DFT results

| Crystal | Space group | Case | Theory | Remark | Result |
|---|---|---|---|---|---|
| Co4Al3Si | R3 | +1.8% shear strain between [1-100] and [0001] | HSE06 | - | density of states within about 0.2 eV of the Fermi level 0.407 states/eV per atom; energy relative to the unstrained cell 1.206 meV/atom; shear stress 1.977 GPa |
| GaMg2NiO6 | R3, rhombohedral | on the lattice of Mg2PtGaO6 | optB86b-vdW | doubtful: the average over energy may be far from the value at the Fermi level itself, and can even change the other way | density of states within about 0.2 eV of the Fermi level 0.609 states/eV per atom; spin polarisation near the Fermi level -79.98 % |
| Fe2Ta3Zr2 | C2/m, monoclinic | +2.4% biaxial strain in the (001) plane | HSE06 | - | density of states within about 0.2 eV of the Fermi level 0.640 states/eV per atom; energy relative to the unstrained cell 13.73 meV/atom; mean in-plane stress, positive in tension 4.301 GPa |
| Cs2KWBrCl5 | I4mm | - | LAK | - | density of states within about 0.2 eV of the Fermi level 1.362 states/eV per atom |
| AlGaMg6Pd2 | Pmm2, orthorhombic | +0.5% uniaxial strain along [010] | HSE06 | - | density of states within about 0.2 eV of the Fermi level 0.301 states/eV per atom; uniaxial stress, positive in tension 0.445 GPa |
| WNbSi3C5 | P3m1 | - | PBEsol | - | density of states within about 0.2 eV of the Fermi level 0.315 states/eV per atom |
| FeGe2SeTe2 | Immm, orthorhombic | - | optB88-vdW | not the ground state | density of states within about 0.2 eV of the Fermi level 0.723 states/eV per atom; spin polarisation near the Fermi level -63.56 %; largest spin moment on one atom 3.192 μB |
| N3W2Zr2 | C2/m, monoclinic | - | r2SCAN+SOC | - | density of states within about 0.2 eV of the Fermi level 0.245 states/eV per atom |
| CuPtNi2Al2 | Amm2 | - | PBEsol | - | density of states within about 0.2 eV of the Fermi level 0.434 states/eV per atom; shear modulus (Hill average) 75.43 GPa; Young's modulus (Hill average) 199.1 GPa; Poisson's ratio (Hill average) 0.320; longitudinal speed of sound in a polycrystal 5.442 km/s; transverse speed of sound in a polycrystal 2.802 km/s |
| HfMoS2Te2 | P3m1, trigonal | - | rev-vdW-DF2 | - | density of states within about 0.2 eV of the Fermi level 0.415 states/eV per atom |
| AlPtV6 | Pm-3, cubic | - | r2SCAN+SOC | - | density of states within about 0.2 eV of the Fermi level 1.123 states/eV per atom |
| CoGaNbRu | F-43m, cubic | - | AM05+SOC | - | density of states within about 0.2 eV of the Fermi level 0.627 states/eV per atom; largest spin moment on one atom 0.823 μB; largest orbital moment on one atom, in size 0.026 μB |